Calculated properties

We ran r²SCAN on Pd4AuB [C2/c, No. 15] and found that its real part of the dielectric constant at a wavelength of 633 nm is -6.8 and its ε″(633 nm) is 18.

We ran r²SCAN on LaScAgGa [F-43m, No. 216] and found that its real part of the dielectric constant at a wavelength of 633 nm is -1.6 and its ε″(633 nm) is 14.

When ZrGa2 [I4_1/amd, No. 141] is calculated with r²SCAN, the real part of the dielectric constant at a wavelength of 633 nm is 5.4 and the ε″(633 nm) is 22.

When Sc3Pt2Ga9 [Immm, No. 71] is calculated with r²SCAN, the real part of the dielectric constant at a wavelength of 633 nm is 4.7 and the ε″(633 nm) is 28.

We ran r²SCAN+rVV10 on Ba2Pt [R-3m, No. 166] and found that its real part of the dielectric constant at a wavelength of 633 nm is -1.4 and its ε″(633 nm) is 6.5.

When SrMgAgAu2 [I-4m2] is calculated with r²SCAN, the real part of the dielectric constant at a wavelength of 633 nm is -8.7 and the ε″(633 nm) is 9.3.

We ran r²SCAN on elemental magnesium (Mg) [P6_3/mmc, No. 194] and found that its real part of the dielectric constant at a wavelength of 633 nm is -31 and its ε″(633 nm) is 8.2.

When hafnium indium carbide (Hf2InC) [R3m, No. 160] is calculated with r²SCAN, the real part of the dielectric constant at a wavelength of 633 nm is 4.5 and the ε″(633 nm) is 15.